Computed values

With r²SCAN+U with independent particles and r²SCAN+U's gap, we obtain for delafossite CuFeO2 (R-3m) an electronic permittivity by independent particles of 8.00, an absorption coefficient at 589 nm of 12.37 per μm and a limiting solar efficiency of a film 30 nm thick of 12.2 %.
With r²SCAN+U with independent particles and r²SCAN+U's gap, we obtain for MnFe2TiO6 (R3) an electronic permittivity by independent particles of 6.29, an absorption coefficient at 589 nm of 9.93 per μm and a limiting solar efficiency of a film 30 nm thick of 9.6 %.
Calculations on YSiHBrF3 (P2/m) with r²SCAN with independent particles and HSE06's gap yield an electronic permittivity by independent particles of 2.89, a limiting solar efficiency of a film 500 nm thick of 2.1 % and an absorption coefficient at 589 nm of 0.00 per μm.